Calculated properties

DFT (LDA) run on K₂IClF₂ (space group I4mm, #107) finished: computed band gap = 0.88 eV
DFT-HSE06 run on TaSi (space group Pnma, #62), +0.5% strain applied along the [001] axis finished: computed band gap = 0.00 eV
rev-vdW-DF2 run on Sb₂Se₂Te (space group R3̄m, #166) finished: computed band gap = 0.17 eV
GW (G0W0 from r2SCAN) run on PbZrO₃ (PZO) (space group Cm, #8) finished: computed band gap = 3.36 eV